Simulation summary

At the rev-vdW-DF2 level, an adlayer of tmeda on Al-terminated NiAl(100) (1.49 nm² cell, tmeda: tetramethylethylenediamine) (remark: not checked against measurements) shows an average binding energy per adsorbate at 0.7 per nm², with negative meaning bound of -1.81 eV, an average binding energy per adsorbate at 1.3 per nm², with negative meaning bound of -1.67 eV and an average binding energy per adsorbate at 2.7 per nm², with negative meaning bound of -1.19 eV.

According to r2SCAN+rVV10//rev-vdW-DF2, an adlayer of CH3 on Al/Cu-terminated θ-CuAl2(101) (1.41 nm² cell) (remark: not checked against measurements; at best metastable in rev-vdW-DF2) has an average binding energy per adsorbate at 8.5 per nm², with negative meaning bound of -1.86 eV and an average binding energy per adsorbate at 9.9 per nm², with negative meaning bound of -1.73 eV.